Computed values

Crystal; Symmetry; System; Theory; Mean density of states in a window of roughly ±0.4 eV centred on EF [states/eV per atom]
trigonal Ga8N5As3; P3m1; keeping the Ga8N5P3 lattice; PBE; 0.213